Compound  Symmetry  Method  Result
triclinic AlHTe  P1  r²SCAN+rVV10  average partial charge on hydrogen by Bader partitioning -0.01 e; average partial charge on tellurium by Bader partitioning -1.33 e
tetragonal Ag5InSn  P4/mmm  r2SCAN meta-GGA  average partial charge on silver by Bader partitioning -0.14 e; average partial charge on indium by Bader partitioning 0.40 e; average partial charge on tin by Bader partitioning 0.29 e
monoclinic AgIrS2  P2/c  r2SCAN meta-GGA  average partial charge on silver by Bader partitioning 0.35 e; average partial charge on iridium by Bader partitioning 0.61 e; average partial charge on sulfur by Bader partitioning -0.48 e
monoclinic KDy2Cl7  P21/c  r²SCAN+rVV10  average partial charge on potassium by Bader partitioning 0.89 e; average partial charge on dysprosium by Bader partitioning 2.13 e; average partial charge on chlorine by Bader partitioning -0.73 e